Simulation summary

[DFT-r2SCAN] orthorhombic AgSbSe3 in Cmcm: formation energy = -0.07 eV per atom
[DFT-HSE06] orthorhombic InAl6P7 in Imm2: formation energy = -0.67 eV per atom
[DFT-PBEsol] tetragonal ordered ZnSe0.5Te0.5 in P4/mmm: formation energy = -0.25 eV per atom
[DFT-HSE06] rhombohedral Y2Ga2Se in R-3m (remark: doubtful: it includes the strain energy of another functional's geometry): formation energy = -1.32 eV per atom
[optB88-vdW] monoclinic La3Y2LuSb3As3 in Cm (remark: doubtful: it includes the strain energy of another functional's geometry): formation energy = -1.41 eV per atom
[vdW-DF2] monoclinic ordered Bi2Te2Se0.5S0.5 in P2/m: formation energy = -0.30 eV per atom
[DFT-HSE06] cubic Ta3Mo5 in Im-3m (remark: doubtful: it includes the strain energy of another functional's geometry): formation energy = -0.17 eV per atom
[rVV10] rhombohedral HfSn2Se6 in R-3: formation energy = -0.56 eV per atom
[r²SCAN+D3(BJ)] trigonal CuZrSe2 in P-3m1: formation energy = -1.00 eV per atom
[r²SCAN+rVV10] triclinic ordered VOI0.5Br1.5 in P1: formation energy = -1.73 eV per atom
[DFT-HSE06] tetragonal W3TiSi8 in P4/mmm (remark: doubtful: it includes the strain energy of another functional's geometry): formation energy = -0.38 eV per atom
[PET-OMAD-S (machine-learned potential)] Ca2PtAu5Al4 in Cmmm: formation energy = -0.63 eV per atom